* the gas-phase ligand exchange Sn(CH3)4 + AlCl3 → Sn(CH3)3Cl + Al(CH3)Cl2: PBE0-D3(BJ)//ωB97X-D3(BJ) (remark: not checked against measurements) ΔHr(T = 298 K) 5.5 kJ mol⁻¹
* the gas-phase addition OsO4 + N2H4 → OsO3(NH2NH)(OH): ωB97M-V//ωB97X-D3(BJ) (remark: not checked against measurements; a species has a lower, rearranged form) ΔHr(T = 298 K) 53.4 kJ mol⁻¹, ΔG of reaction at 100 °C and 1 bar 107.3 kJ mol⁻¹, ΔG of reaction at 200 °C and 1 bar 121.9 kJ mol⁻¹, ΔG of reaction at 300 °C and 1 bar 136.3 kJ mol⁻¹, ΔG of reaction at 400 °C and 1 bar 150.4 kJ mol⁻¹